crystal & space group & system & functional & volume [A^3/atom] \\
\hline
Y3CrN5 & P4/nmm & no spin & DFT-r2SCAN & 14.4 \\